Computed values

Task: estimate the GGA-PBEsol result for an AuAgBa$_{2}$As$_{2}$(11$\bar{2}$0) slab in P$\bar{6}$m2, No. 187 (film 6.8 angstroms in thickness).
Answer: surface formation energy 0.82 J m-2

Task: estimate the PET-OMat-S (machine-learned potential) result for a Cu$_{2}$YMg(110) slab in Fm$\bar{3}$m, No. 225 (film 4.6 angstroms in thickness).
Answer: surface formation energy 0.93 J m-2

Task: estimate the PET-MAD-S 1.6 (machine-learned potential) result for the (11-20) surface of Sc3Zn2Ga in P-3m1 (4.7 Å film).
Answer: surface formation energy 1.40 J m-2

Task: estimate the r²SCAN+SOC result for an In$_{5}$Y$_{4}$Ba(110) slab in P4/mmm, No. 123 (film 10.7 angstroms in thickness) (remark: doubtful: it includes the strain energy of another functional's geometry).
Answer: surface formation energy 0.79 J m-2

Task: estimate the BEEF-vdW result for a Ga$_{4}$Zn$_{3}$Mg$_{2}$(110) slab in Fmmm, No. 69 (film 6.6 angstroms in thickness) (remark: doubtful: it includes the strain energy of another functional's geometry).
Answer: surface formation energy 0.61 J m-2

Task: estimate the HSE06 hybrid DFT result for a CoFe$_{3}$Mn(100) slab in Imm2, No. 44 (film 3.6 angstroms in thickness) (remark: doubtful: it includes the strain energy of another functional's geometry).
Answer: surface formation energy 1.31 J m-2

Q: What does HSE06 hybrid DFT give for the (010) surface of Sr5CaO6 in C2/m (10.8 Å film)?
A: The surface formation energy is 1.18 J m-2.

Task: estimate the GGA-PBEsol result for an AuO(001) slab in C2/c, No. 15 (film 10.2 angstroms in thickness).
Answer: surface formation energy 1.06 J m-2

Q: What does MACE-MPA-0 (machine-learned potential) give for a RhCa$_{3}$Sr(001) slab in P$\bar{1}$, No. 2 (film 21.1 angstroms in thickness)?
A: The surface formation energy is 0.35 J m-2.

Task: estimate the r2SCAN meta-GGA result for the (110) surface of HfTiMoPd in P4mm (6.8 Å film).
Answer: surface formation energy 2.19 J m-2

Q: What does r²SCAN+SOC give for an Ag$_{5}$Pt(110) slab in P4/mmm, No. 123 (film 8.0 angstroms in thickness) (remark: doubtful: it includes the strain energy of another functional's geometry)?
A: The surface formation energy is 1.16 J m-2.

Task: estimate the GGA-PBEsol result for a Ba$_{2}$HgSbBi(100) slab in Cmc2$_{1}$, No. 36 (film 4.9 angstroms in thickness).
Answer: surface formation energy 0.55 J m-2

Q: What does HSE03 give for an α-Zr$_{2}$N$_{2}$S(11$\bar{2}$0) slab (film 7.2 angstroms in thickness) (remark: doubtful: it includes the strain energy of another functional's geometry)?
A: The surface formation energy is 1.64 J m-2.

Q: What does GGA-PBEsol give for a Pb$_{2}$AlTi$_{5}$(101) slab in I4/mcm, No. 140 (film 4.6 angstroms in thickness)?
A: The surface formation energy is 1.57 J m-2.

Task: estimate the rev-vdW-DF2 result for a Sn$_{6}$AuPd$_{3}$(11$\bar{2}$0) slab in R$\bar{3}$m, No. 166 (film 4.4 angstroms in thickness) (remark: doubtful: it includes the strain energy of another functional's geometry).
Answer: surface formation energy 0.75 J m-2

Task: estimate the HSE06 hybrid DFT result for an Al$_{6}$Ni$_{3}$Pt(11$\bar{2}$0) slab in P3m1, No. 156 (film 4.1 angstroms in thickness) (remark: doubtful: it includes the strain energy of another functional's geometry).
Answer: surface formation energy 1.77 J m-2

Task: estimate the HSE06 hybrid DFT result for the (100) surface of InAl2P2As in I-4m2 (8.0 Å film).
Answer: surface formation energy 0.81 J m-2

Q: What does r2SCAN meta-GGA give for a CuBSe$_{2}$(010) slab in Pna2$_{1}$, No. 33 (film 11.0 angstroms in thickness)?
A: The surface formation energy is 0.25 J m-2.

Q: What does GGA-PBEsol give for a Cu$_{5}$Ag$_{2}$(100) slab in I4/mmm, No. 139 (film 6.9 angstroms in thickness)?
A: The surface formation energy is 1.59 J m-2.

Task: estimate the GGA-PBEsol result for a CoFeSi(10$\bar{1}$0) slab in P$\bar{6}$2m, No. 189 (film 20.3 angstroms in thickness).
Answer: surface formation energy 2.83 J m-2

Task: estimate the HSE06 hybrid DFT result for an AlAu$_{5}$(10$\bar{1}$0) slab in P$\bar{6}$2m, No. 189 (film 4.3 angstroms in thickness) (remark: doubtful: it includes the strain energy of another functional's geometry).
Answer: surface formation energy 0.96 J m-2

Task: estimate the WC result for an AgPd$_{3}$Te(010) slab in P2$_{1}$/m, No. 11 (film 9.4 angstroms in thickness) (remark: doubtful: it includes the strain energy of another functional's geometry).
Answer: surface formation energy 1.05 J m-2

Q: What does DFT-LDA give for the (001) surface of Y3AlSe2 in Immm (12.7 Å film)?
A: The surface formation energy is 1.27 J m-2.

Task: estimate the r²SCAN+SOC result for a HfSc$_{2}$B$_{6}$(10$\bar{1}$0) slab in P6/mmm, No. 191 (film 9.4 angstroms in thickness) (remark: doubtful: it includes the strain energy of another functional's geometry).
Answer: surface formation energy 3.14 J m-2